| formula | space group | case | theory | remark | result |
|---|---|---|---|---|---|
| In₄Ga₂P₃As₃ | #8 | under biaxial strain of -1.5% in the (001) plane | DFT (LDA) | doubtful: the gap is so narrow that the bands may be inverted | hole effective mass mh* harmonically averaged over directions 0.062 m₀ |
| ordered GaTe₀.₂₅Se₀.₂₅S₀.₅ | #156 | - | PBE+D3(BJ) | doubtful: the gap is so narrow that the bands may be inverted | hole effective mass mh* harmonically averaged over directions 0.247 m₀ |
| MgGa2S2Se2 | C2 | +2.25% biaxial strain in the (001) plane | DFT-PBEsol | - | hole effective mass mh* harmonically averaged over directions 0.456 m₀; mean biaxial stress (tension positive) 1.720 GPa |
| Ge4SSe3 | Pm | +2% biaxial strain in the (001) plane, other dimensions held | DFT (LDA) | - | hole effective mass mh* harmonically averaged over directions 0.548 m₀; strain energy 6.021 meV atom⁻¹; mean biaxial stress (tension positive) 2.154 GPa |
| ordered Ba₀.₅Sr₀.₅TiO₃ | #123 | under biaxial strain of -1.5% in the (110) plane | GLLB-SC | - | hole effective mass mh* harmonically averaged over directions 1.381 m₀ |
| SbGaS₃ | #161 | pressure: 0.5 GPa | DFT-PBE | - | hole effective mass mh* harmonically averaged over directions 0.451 m₀ |
| Sc5In3N8 | Pmm2 | - | PW91 | - | hole effective mass mh* harmonically averaged over directions 0.677 m₀ |
| Cd₂ZnS₂Se | #156 | under biaxial strain of +1.5% in the (0001) plane | GLLB-SC | - | hole effective mass mh* harmonically averaged over directions 0.430 m₀ |